compound  space group  system  method  remark  result
H3F2  P1  at a pressure of 6 GPa  HSE06+D3(BJ)  doubtful: the cell may not be fully relaxed; without LO-TO splitting  maximum zone-center phonon frequency (no LO-TO splitting) 4481 cm⁻¹
V2TaC  Cmcm  -  r²SCAN  -  density 10.39 g cm⁻³; average nearest-neighbor distance 2.242 Å; cell length a 3.077 Å; unit-cell parameter b 8.831 Å; c 6.939 Å; average nearest-neighbor distance at the 15-coordinate Ta site 2.768 Å
LaMg2As2  P-3m1  -  SevenNet-l3i5 (machine-learned potential)  without LO-TO splitting  maximum zone-center phonon frequency (no LO-TO splitting) 230 cm⁻¹
AuCuBa2O4  P4/mmm  -2% (100) biaxial strain  r²SCAN  without LO-TO splitting  maximum zone-center phonon frequency (no LO-TO splitting) 620 cm⁻¹